DFT results

crystal  system  method  remark  reaction barrier measured from the adsorbed reactant [eV]
Ru(OH)F4* fragmentation step giving RuF4* + OH* on an Ru(0001) slab  -  optB88-vdW//rev-vdW-DF2  the same calculation in rev-vdW-DF2 missed its lab check  0.38
reaction Mo(cyclo[CCHCHCHCH])(Cp)* → Mo(Cp)* + cyclo[CCHCHCHCH]* on Mo(111)  -  r²SCAN+rVV10//rev-vdW-DF2  the same calculation in rev-vdW-DF2 missed its lab check  0.75
Ir(hfac)(CO)* → Ir(CO)* + hfac* on the Ir(111) surface  hfac: hexafluoroacetylacetonate  optB88-vdW//rev-vdW-DF2  the same calculation in rev-vdW-DF2 missed its lab check; DFT didn't follow the whole path  0.74
the reaction CH2N* → HCN* + H* on Rh(111)  -  RPBE//rev-vdW-DF2  -  0.86